Computed values

[DFT-PBE] InBN₂ [P4̄m2], ε_[110] = +1%, uniaxial: volume per atom = 10.2 A^3/atom
[SevenNet-l3i5 (machine-learned potential)] Ti₄CoAl₇ [Imm2], biaxial ε_∥ = -4.5%, (001) plane: volume per atom = 14.8 A^3/atom
[PET-OMat-S (machine-learned potential)] SnGeSiS₆ [Cc], biaxial ε_∥ = -3%, (001) plane: volume per atom = 24.9 A^3/atom
[GFN1-xTB (tight binding)] InGa₃Al₂P₂As₄ [P1], ε_[100] = -2%, uniaxial: volume per atom = 22.8 A^3/atom